DFT results

When a lithium substitutional on silver (next to 3 Ag, 12 Au and 1 Sr) in monoclinic Ag3 Au8 Sr1 (space group Cm) (1 in 9) is calculated with MACE-MPA-0 (machine-learned potential), the energy of substitution is -1.0 eV.
When Y3Cu4Zn2 (space group C2/m) is calculated with BEEF-vdW, the calculated energy band gap is 0.0 eV.
We ran HSE06 on triclinic ordered Y2Mg3Si1.5Ge0.5 (space group P1) and found that its density of states N(E) averaged over approximately EF ± 0.4 eV is 0.395 states/eV per atom.
When trigonal ordered Cd0.5Zn0.5Te (space group P3m1) is calculated with r2SCAN, the average volume per atom is 32 Å³/atom.
When a thin (110)-oriented layer of Au1 Ga1 Zn2 (about 7 Å thick, with Hf for the outermost Au) is calculated with WC, the density of states N(E) averaged over approximately EF ± 0.2 eV is 0.518 states/eV per atom.
We ran HSE06 on monoclinic Nb2 Ta2 Ti1 (110) (space group C2/m) (8.7 Å film) and found that its density of states N(E) averaged over approximately EF ± 0.2 eV is 0.922 states/eV per atom.
We ran PBEsol on rutile titanium(IV) oxide (001) (space group P42/mnm) (5.9 Å film) and found that its CBM depth below vacuum is 4.1 eV. Measurements on TiO2 (rutile, P42/mnm) find an electron affinity of 3.9 eV (approximate).
When rhombohedral Ba1 Ga4 Ir2 Pd1 (11-20) (space group R-3m) (8.5 Å film) is calculated with r2SCAN (remark: doubtful), the density of states N(E) averaged over approximately EF ± 0.2 eV is 0.491 states/eV per atom.
When NbV5 (space group P-3m1) is calculated with PBEsol, the average volume per atom is 14 Å³/atom.
When neutral tin on the rhodium site in hexagonal Rh3 Sn1 (space group P63/mmc) (24-atom cell, Sn-rich) is calculated with PBEsol, the formation energy is -0.3 eV.
We ran HSE06 on a (11-20) film of ScPdSi (about 11 Å thick (on the ordered crystal's own axes), with Ni for the outermost Pd) and found that its electron work function is 4.2 eV.
When a thin (001)-oriented layer of As1 Ti2 (about 14 Å thick) is calculated with r2SCAN, the electron work function is 3.1 eV.